Computed values

- hafnium zirconate (HfZrO<sub>4</sub>) [P-4m2], +0.75% equibiaxial strain in (001): PET-OMat-S (machine-learned potential) E<sub>strain</sub> 2.186 meV per atom, direction-averaged in-plane stress σ<sub>ip</sub> (positive for tension) 4.053 GPa